1. the reaction CHC* → CH* + C* on Si-terminated HfSi(210) (axes b < c < a): harmonic transition-state theory on r2SCAN+rVV10//rev-vdW-DF2 (remark: the same calculation in rev-vdW-DF2 missed its lab check on barriers; the surface itself rearranges) log10 of the forward rate constant in s⁻¹ (200 °C) -5.3, log10 of the forward rate constant in s⁻¹ (300 °C) -2.0, log10 of the forward rate constant in s⁻¹ (400 °C) 0.3, log10 of the backward rate constant in s⁻¹ (300 °C, per site at unit coverages) 2.6